Simulation summary

compound & symmetry & functional & result \\
\hline
Ir$_{2}$AgZn$_{3}$ & Cmmm & DFT-r2SCAN & nearest neighbours (Ir–Zn) 2.57 Å; nearest neighbours (Ag–Zn) 2.63 Å \\
Ra$_{3}$AmTa$_{2}$O$_{9}$ & P$\bar{3}$m1 & DFT-r2SCAN & nearest neighbours (Ta–O) 1.93 Å; nearest neighbours (Am–O) 2.38 Å; nearest neighbours (Ra–O) 2.98 Å \\
Sr2CdPuO6 & P21/c & r²SCAN+U & nearest neighbours (Pu–O) 2.06 Å; nearest neighbours (Cd–O) 2.28 Å; nearest neighbours (Sr–O) 2.49 Å \\
Fe$_{3}$Te$_{2}$Se & Cmm2 & r²SCAN+rVV10 & nearest neighbours (Fe–Se) 2.43 Å; nearest neighbours (Fe–Te) 2.60 Å \\
La$_{2}$Au$_{4}$SnGe$_{3}$ & P$\bar{4}$m2 & DFT-r2SCAN & nearest neighbours (Au–Ge) 2.50 Å; nearest neighbours (Au–Sn) 2.74 Å; nearest neighbours (La–Ge) 3.36 Å \\
Ag$_{6}$(TeO$_{6}$)(O$_{2}$) & R$\bar{3}$ & DFT-r2SCAN & nearest neighbours (O–O) 1.33 Å; nearest neighbours (Te–O) 1.95 Å; nearest neighbours (Ag–O) 2.21 Å \\
Y$_{2}$RhGa$_{8}$ & P4/mmm & DFT-r2SCAN & nearest neighbours (Rh–Ga) 2.52 Å; nearest neighbours (Ga–Ga) 2.69 Å; nearest neighbours (Y–Ga) 2.98 Å \\
NaAsO3NH3 & P63 & DFT-r2SCAN & nearest neighbours (N–H) 1.05 Å; nearest neighbours (As–O) 1.67 Å; nearest neighbours (Na–O) 2.39 Å \\
CaRhPt$_{2}$B & P4/mmm & DFT-r2SCAN & nearest neighbours (Rh–B) 2.10 Å; nearest neighbours (Pt–B) 2.12 Å; nearest neighbours (Ca–Pt) 2.99 Å \\
NbRhPt$_{4}$ & C2/m & DFT-r2SCAN & nearest neighbours (Pt–Pt) 2.75 Å; nearest neighbours (Nb–Rh) 2.77 Å \\
V5Si3 & P63/mcm & DFT-r2SCAN & nearest neighbours (V–V) 2.40 Å; nearest neighbours (V–Si) 2.46 Å \\
YGaSn & P3m1 & DFT-r2SCAN & nearest neighbours (Ga–Sn) 2.69 Å; nearest neighbours (Y–Ga) 2.93 Å \\
Zr$_{6}$VAs$_{2}$ & P$\bar{6}$2m & DFT-r2SCAN & nearest neighbours (Zr–V) 2.64 Å; nearest neighbours (Zr–As) 2.85 Å \\
La2Pt4B & P21/m & DFT-r2SCAN & nearest neighbours (Pt–B) 2.04 Å; nearest neighbours (La–B) 2.85 Å; nearest neighbours (La–Pt) 3.05 Å \\
Zr$_{2}$Ti$_{2}$Co & C2/m & DFT-r2SCAN & nearest neighbours (Ti–Co) 2.32 Å; nearest neighbours (Ti–Ti) 2.60 Å; nearest neighbours (Zr–Co) 2.63 Å \\
SrAcAgS3 & Cmcm & r²SCAN+rVV10 & nearest neighbours (Ag–S) 2.53 Å; nearest neighbours (Ac–S) 2.98 Å; nearest neighbours (Sr–S) 3.01 Å \\
V$_{2}$CuSb$_{3}$ & P$\bar{4}$m2 & DFT-r2SCAN & nearest neighbours (Cu–Sb) 2.62 Å; nearest neighbours (V–Sb) 2.79 Å \\
Ca$_{6}$MgGa$_{5}$ & Cmmm & DFT-r2SCAN & nearest neighbours (Ca–Ga) 3.10 Å; nearest neighbours (Ca–Mg) 3.25 Å \\
V$_{12}$ZnGa$_{3}$ & Pmmm & DFT-r2SCAN & nearest neighbours (V–V) 2.35 Å; nearest neighbours (V–Ga) 2.65 Å; nearest neighbours (V–Zn) 2.65 Å \\
Co$_{2}$Nb$_{2}$O$_{7}$ & C2/m & r²SCAN+U & nearest neighbours (Nb–O) 1.84 Å; nearest neighbours (Co–O) 2.02 Å \\
BaSr$_{2}$Ga & I4/mmm & DFT-r2SCAN & nearest neighbours (Sr–Ga) 3.41 Å; nearest neighbours (Ba–Ga) 3.45 Å; nearest neighbours (Sr–Sr) 4.09 Å \\
Rh$_{4}$AuZnGa$_{2}$ & P4/mmm & DFT-r2SCAN & nearest neighbours (Rh–Ga) 2.59 Å; nearest neighbours (Rh–Zn) 2.59 Å; nearest neighbours (Rh–Au) 2.68 Å \\
Ba$_{2}$AlWO$_{6}$ & I4/mmm & r²SCAN+U & nearest neighbours (W–O) 1.92 Å; nearest neighbours (Al–O) 1.96 Å; nearest neighbours (Ba–O) 2.80 Å \\
La$_{4}$Pd$_{12}$P & I4mm & DFT-r2SCAN & nearest neighbours (Pd–P) 2.38 Å; nearest neighbours (Pd–Pd) 2.81 Å; nearest neighbours (La–Pd) 3.01 Å \\
Eu8In3 & P-1 & DFT-r2SCAN & nearest neighbours (Eu–In) 3.28 Å \\
Mg3CoAl3Si2 & P-62m & DFT-r2SCAN & nearest neighbours (Co–Al) 2.43 Å; nearest neighbours (Al–Si) 2.67 Å; nearest neighbours (Mg–Co) 2.67 Å \\
PbAlPuO6 & P-31c & DFT-r2SCAN & nearest neighbours (Al–O) 1.92 Å; nearest neighbours (Pu–O) 2.00 Å; nearest neighbours (Pb–O) 2.53 Å \\
V$_{5}$Ga$_{3}$ & I4/mcm & DFT-r2SCAN & nearest neighbours (Ga–Ga) 2.38 Å; nearest neighbours (V–V) 2.38 Å; nearest neighbours (V–Ga) 2.57 Å \\
CaCo$_{2}$Ga$_{3}$ & P6/mmm & DFT-r2SCAN & nearest neighbours (Co–Ga) 2.47 Å; nearest neighbours (Ca–Co) 3.08 Å \\
BaF$_{3}$ & R$\bar{3}$m & DFT-r2SCAN & nearest neighbours (F–F) 2.22 Å; nearest neighbours (Ba–F) 2.67 Å \\
Mg7In4Sn & P-3m1 & DFT-r2SCAN & nearest neighbours (Mg–In) 3.07 Å; nearest neighbours (Mg–Sn) 3.08 Å \\
CsPH & P1 & r²SCAN+rVV10 & nearest neighbours (P–H) 1.45 Å; nearest neighbours (Cs–H) 2.92 Å \\